DFT results

PBE0-D3(BJ)//ωB97X-D3(BJ) run on oxidative addition MoCl4(g) + H2(g) → MoH2Cl4(g) (remark: the same calculation in ωB97M-V missed its lab check on transition metals' reaction enthalpies) finished: reaction enthalpy at 298 K = 145.0 kJ/mol
ωB97M(2)//PBE0-D3(BJ) run on gas-phase reaction Se(OEt)2 → Se(OH)(OEt) + C2H4 (remark: not checked against measurements) finished: reaction enthalpy at 298 K = 70.3 kJ/mol
ωB97M(2)//PBE0-D3(BJ) run on the gas-phase reaction Ru(cod)(CO)3 → Ru(CO)3 + cod, cod: 1,5-cyclooctadiene (remark: not checked against measurements) finished: reaction enthalpy at 298 K = 277.0 kJ/mol
PW6B95-D3(BJ)//ωB97X-D3(BJ) run on addition WO2Cl2(g) + HCHO(g) → W(HCOO)(OH)Cl2(g) (remark: not checked against measurements; strong spin-orbit coupling is left out) finished: reaction enthalpy at 298 K = 37.3 kJ/mol
ωB97M(2)//PBE0-D3(BJ) run on the gas-phase reaction BHCl2 → BCl + HCl (remark: not checked against measurements) finished: reaction enthalpy at 298 K = 348.6 kJ/mol
CCSD(T)//PBE0-D3(BJ) run on gas-phase reaction HfCl3(OiPr) → HfCl3(OH) + propene (remark: not checked against measurements) finished: reaction enthalpy at 298 K = 77.7 kJ/mol
r²SCAN-D4//PBE0-D3(BJ) run on gas-phase reaction Mg(tBu)2 → MgH(tBu) + Me2C=CH2 (remark: not checked against measurements) finished: reaction enthalpy at 298 K = 60.2 kJ/mol
PBE0-D3(BJ) run on gas-phase reaction Zr(nPr)4 → ZrH(nPr)3 + propene (remark: not checked against measurements) finished: reaction enthalpy at 298 K = 120.5 kJ/mol, reaction entropy at 298 K and 1 bar = 164 J/(mol K)
r²SCAN-D4//ωB97X-D3(BJ) run on the gas-phase protolysis GaF3 + HI → GaF2I + HF finished: reaction enthalpy at 298 K = -47.7 kJ/mol
ωB97M(2)//PBE0-D3(BJ) run on the gas-phase reaction TeHEt → Te + C2H6 (remark: not checked against measurements; spin-orbit coupling is treated only roughly) finished: reaction enthalpy at 298 K = 70.9 kJ/mol
PBE0-D3(BJ) run on the gas-phase reaction CoCp(CO)2 → CoCp(CO) + CO (remark: the same calculation in ωB97M-V missed its lab check) finished: reaction enthalpy at 298 K = 135.3 kJ/mol, reaction entropy at 298 K and 1 bar = 164 J/(mol K)
r²SCAN-D4//PBE0-D3(BJ) run on the gas-phase reaction Mo(NtBu)2(NMe2)2 + H2O → Mo(NtBu)2(NMe2)(OH) + HNMe2 (remark: not checked against measurements) finished: reaction enthalpy at 298 K = -19.5 kJ/mol